Compound & Symmetry & System & Method & V/N [Å³ per atom] \\
\hline
ScMgSe$_{2}$I & I-4m2, No. 119 & - & DFT (PBEsol) & 28.9 \\
monoclinic ordered In$_{0.25}$Ga$_{0.25}$Al$_{0.5}$N & Pm, #6 & +2.4% isotropic strain within the (010) plane & DFT (PBEsol) & 12.3 \\